DFT results

* low-density amorphous structure of InGaZnO4 at 5.53 grams per cubic centimetre, O atom (bonded to 2 Ga and 1 Zn; 3.81 Å from the defect) at an O vacancy (charge +2; the missing O was bonded to 1 In and 3 Zn; nearest metals Zn at 2.1 Å, In at 2.2 Å, Zn at 2.7 Å, Zn at 2.8 Å and Ga at 3.3 Å): LAK on r2SCAN geometries (remark: such values missed their lab check; a learned potential made the glass) ¹⁷O QCC (C_Q) 4.83 MHz